DFT results

a parallel bilayer of WSi2N4 sliding from AbBcBbA BcCaCcB to AbBcBbA CaAbAaC stacking (under a vertical pressure of 8 GPa, sites lettered from the bottom, anions in capitals) was studied in DFT-LDA (remark: not checked against measurements), where its 2D elastic coefficient C11 for an individual layer equals 579.2 N/m and its 2D elastic coefficient C12 for an individual layer equals 169.4 N/m. a bilayer of GaSe-type GaInSe2 (Se-Ga-In-Se from the bottom) on GaSe-type GaInSe2 (Se-In-Ga-Se from the bottom) sliding from AbbA BccB to AbbA CaaC stacking (sites lettered from the bottom, anions in capitals) was studied in DFT-LDA (remark: not checked against measurements), where its 2D elastic coefficient C11 for an individual layer equals 66.6 N/m and its 2D elastic coefficient C12 for an individual layer equals 17.5 N/m.